Simulation summary

| Formula | Symmetry | Functional | Result |
|---|---|---|---|
| Th(SeO3)(SeO4) | P21/c | r2SCAN + spin-orbit coupling | valence-band spin splitting Δ<sub>v</sub> 0.00 meV; linear-in-k valence-band spin-splitting parameter 0.00 eV Å; SOC-induced conduction-band spin splitting 0.00 meV; linear spin-splitting coefficient of the conduction band 0.00 eV Å |
| rhombohedral AlAsO<sub>3</sub> | R-3 | r2SCAN + spin-orbit coupling | valence-band spin splitting Δ<sub>v</sub> 0.00 meV; linear-in-k valence-band spin-splitting parameter 0.00 eV Å; SOC-induced conduction-band spin splitting 0.00 meV; linear spin-splitting coefficient of the conduction band 0.00 eV Å |
| chalcopyrite CaGeN<sub>2</sub> | - | r2SCAN + spin-orbit coupling | valence-band spin splitting Δ<sub>v</sub> 0.00 meV; SOC-induced conduction-band spin splitting 0.00 meV |
| monoclinic Sc<sub>4</sub>BaSi<sub>5</sub>O<sub>17</sub> | P2<sub>1</sub>/m | r2SCAN + spin-orbit coupling | valence-band spin splitting Δ<sub>v</sub> 0.00 meV; linear-in-k valence-band spin-splitting parameter 0.00 eV Å; SOC-induced conduction-band spin splitting 0.00 meV; linear spin-splitting coefficient of the conduction band 0.00 eV Å |
| thortveitite-type In<sub>2</sub>Ge<sub>2</sub>O<sub>7</sub> | - | r2SCAN + spin-orbit coupling | valence-band spin splitting Δ<sub>v</sub> 0.00 meV; linear-in-k valence-band spin-splitting parameter 0.00 eV Å; SOC-induced conduction-band spin splitting 0.00 meV; linear spin-splitting coefficient of the conduction band 0.00 eV Å |
| tetragonal TlCs<sub>4</sub>I<sub>5</sub> | I4 | r2SCAN + spin-orbit coupling | valence-band spin splitting Δ<sub>v</sub> 2 meV; SOC-induced conduction-band spin splitting 3 meV |
| C14H10Cl2O2 | P-1 | r2SCAN + spin-orbit coupling | valence-band spin splitting Δ<sub>v</sub> 0.00 meV; linear-in-k valence-band spin-splitting parameter 0.00 eV Å; SOC-induced conduction-band spin splitting 0.00 meV; linear spin-splitting coefficient of the conduction band 0.00 eV Å |
| triclinic C<sub>16</sub>H<sub>18</sub>ClNO | P-1 | r2SCAN + spin-orbit coupling | valence-band spin splitting Δ<sub>v</sub> 0.00 meV; linear-in-k valence-band spin-splitting parameter 0.00 eV Å; SOC-induced conduction-band spin splitting 0.00 meV; linear spin-splitting coefficient of the conduction band 0.00 eV Å |
| TaCu3Po4 | P-43m | r2SCAN + spin-orbit coupling | valence-band spin splitting Δ<sub>v</sub> 3 meV; SOC-induced conduction-band spin splitting 0.00 meV |
| K8Bi2Se | Immm | r2SCAN + spin-orbit coupling | valence-band spin splitting Δ<sub>v</sub> 0.00 meV; linear-in-k valence-band spin-splitting parameter 0.00 eV Å; SOC-induced conduction-band spin splitting 0.00 meV; linear spin-splitting coefficient of the conduction band 0.00 eV Å |
| orthorhombic CdBiS<sub>2</sub>Cl | Pnma | r2SCAN + spin-orbit coupling | valence-band spin splitting Δ<sub>v</sub> 0.00 meV; linear-in-k valence-band spin-splitting parameter 0.00 eV Å; SOC-induced conduction-band spin splitting 0.00 meV; linear spin-splitting coefficient of the conduction band 0.00 eV Å |
| AgZnF5 | P-1 | r2SCAN + spin-orbit coupling | valence-band spin splitting Δ<sub>v</sub> 0.00 meV; linear-in-k valence-band spin-splitting parameter 0.00 eV Å; SOC-induced conduction-band spin splitting 0.00 meV; linear spin-splitting coefficient of the conduction band 0.00 eV Å |
| SrCoIO6 | P312 | r2SCAN + spin-orbit coupling | valence-band spin splitting Δ<sub>v</sub> 61 meV; SOC-induced conduction-band spin splitting 11 meV |
| monoclinic C<sub>23</sub>H<sub>13</sub>NO<sub>2</sub> | P2<sub>1</sub>/m | r2SCAN + spin-orbit coupling | valence-band spin splitting Δ<sub>v</sub> 0.00 meV; linear-in-k valence-band spin-splitting parameter 0.00 eV Å; SOC-induced conduction-band spin splitting 0.00 meV; linear spin-splitting coefficient of the conduction band 0.00 eV Å |
| monoclinic ZrSe<sub>3</sub> | P2<sub>1</sub>/m | r2SCAN + spin-orbit coupling | valence-band spin splitting Δ<sub>v</sub> 0.00 meV; linear-in-k valence-band spin-splitting parameter 0.00 eV Å; SOC-induced conduction-band spin splitting 0.00 meV; linear spin-splitting coefficient of the conduction band 0.00 eV Å |
| triclinic C<sub>14</sub>H<sub>13</sub>Ag<sub>2</sub>NO<sub>5</sub>P<sub>2</sub> | P-1 | r2SCAN + spin-orbit coupling | valence-band spin splitting Δ<sub>v</sub> 0.00 meV; linear-in-k valence-band spin-splitting parameter 0.00 eV Å; SOC-induced conduction-band spin splitting 0.00 meV; linear spin-splitting coefficient of the conduction band 0.00 eV Å |
| Sn2(PO4)2(SO4) | Cc | r2SCAN + spin-orbit coupling | valence-band spin splitting Δ<sub>v</sub> 0.00 meV; SOC-induced conduction-band spin splitting 0.00 meV |
| orthorhombic Ag<sub>2</sub>LiBr<sub>2</sub>Cl | Cmc2<sub>1</sub> | r2SCAN + spin-orbit coupling | valence-band spin splitting Δ<sub>v</sub> 5 meV; linear-in-k valence-band spin-splitting parameter 0.16 eV Å; SOC-induced conduction-band spin splitting 0.00 meV |
| CsPBr3 | P-1 | r2SCAN + spin-orbit coupling | valence-band spin splitting Δ<sub>v</sub> 0.00 meV; linear-in-k valence-band spin-splitting parameter 0.00 eV Å; SOC-induced conduction-band spin splitting 0.00 meV; linear spin-splitting coefficient of the conduction band 0.00 eV Å |
| monoclinic InBeKF<sub>6</sub> | P2<sub>1</sub>/m | r2SCAN + spin-orbit coupling | valence-band spin splitting Δ<sub>v</sub> 0.00 meV; linear-in-k valence-band spin-splitting parameter 0.00 eV Å; SOC-induced conduction-band spin splitting 0.00 meV; linear spin-splitting coefficient of the conduction band 0.00 eV Å |
| monoclinic K<sub>3</sub>BS<sub>3</sub> | P2<sub>1</sub>/c | r2SCAN + spin-orbit coupling | valence-band spin splitting Δ<sub>v</sub> 0.00 meV; linear-in-k valence-band spin-splitting parameter 0.00 eV Å; SOC-induced conduction-band spin splitting 0.00 meV; linear spin-splitting coefficient of the conduction band 0.00 eV Å |
| monoclinic ScCsP<sub>2</sub>Se<sub>4</sub>S<sub>3</sub> | C2 | r2SCAN + spin-orbit coupling | valence-band spin splitting Δ<sub>v</sub> 62 meV; SOC-induced conduction-band spin splitting 3 meV |
| orthorhombic Al<sub>4</sub>ZnS<sub>7</sub> | Pmn2<sub>1</sub> | r2SCAN + spin-orbit coupling | valence-band spin splitting Δ<sub>v</sub> 0.00 meV; SOC-induced conduction-band spin splitting 0.00 meV |
| orthorhombic UPbO<sub>4</sub> | Pbcm | r2SCAN + spin-orbit coupling | valence-band spin splitting Δ<sub>v</sub> 0.00 meV; linear-in-k valence-band spin-splitting parameter 0.00 eV Å; SOC-induced conduction-band spin splitting 0.00 meV; linear spin-splitting coefficient of the conduction band 0.00 eV Å |